DFT results

HSE06 predicts that LuAP in R3̄c, No. 167 has a computed smallest direct gap of 6.947 eV.

r2SCAN predicts that LaGe₅ in Immm, No. 71 ((100) biaxial strain, ε = +0.75%) has a longest distance from La to its first shell of neighbours of 3.547 Å and a strain normal to the (100) plane of -0.492 %.

optPBE-vdW gives Pt₃Nb in Pm3̄m, No. 221 a bulk modulus of 240 GPa.

PET-OMat-S (machine-learned potential) gives SnInCu in R3̄m, No. 166 (remark: without LO-TO splitting) a highest zone-center phonon of 143 cm-1.